Computed values

formula  space group  functional  result
Cs4Hg2PbSn  Amm2  r2SCAN shifted to the HSE06 gap  computed absorption onset relative to the band gap 0.05 eV; absorption threshold for vertical transitions at α = 10 μm⁻¹ 1.46 eV; α at 589 nm (direct transitions only) 66 per μm; ideal solar cell efficiency for a 0.5 μm thick absorber with direct absorption only 22.8 %
Cu12Sc  I4/mmm, #139  r²SCAN  ρλ product along the least favorable axis 14.2 ×10⁻¹⁶ Ω m²